Relaxed structures from a DFT study of the gas-phase abstraction Ru(cymene)(tmm) + F → Ru(cyclo[C(CH(CH3)2)CHCHC(CH2)CHCH])(tmm) + HF; cymene: p-cymene, tmm: trimethylenemethane

They can include metastable forms and fragments. Learned potentials proposed many of the starting structures.

The reactants' complex (14 C, 1 F, 20 H and 1 Ru atoms, doublet), relaxed in ωB97X-D3(BJ):
36
pbc="F F F"
Ru -0.021 0.564 -1.111
C 1.019 1.581 -2.638
H 1.908 2.143 -2.333
H 0.303 2.112 -3.271
C 1.118 0.148 -2.728
C -0.121 -0.557 -2.911
H -0.891 -0.133 -3.562
H -0.115 -1.647 -2.816
C 1.863 -0.383 -1.622
H 2.76 0.154 -1.294
H 1.894 -1.47 -1.496
C -2.08 3.248 0.771
H -3.056 3.217 1.277
H -1.506 4.107 1.149
H -2.255 3.38 -0.31
C -1.334 1.958 0.94
C -2.014 0.733 0.935
H -3.103 0.728 0.858
C -1.315 -0.486 0.904
H -1.879 -1.419 0.85
C 0.093 -0.529 0.99
C 0.848 -1.829 1.204
H 1.874 -1.662 0.839
C 0.926 -2.132 2.708
H 1.392 -1.301 3.261
H 1.519 -3.042 2.892
H -0.082 -2.291 3.124
C 0.255 -3.008 0.431
H -0.721 -3.312 0.842
H 0.921 -3.883 0.498
H 0.112 -2.757 -0.631
C 0.786 0.716 1.015
H 1.872 0.726 1.127
C 0.078 1.934 0.943
H 0.633 2.875 0.93
F -1.683 1.518 -1.765
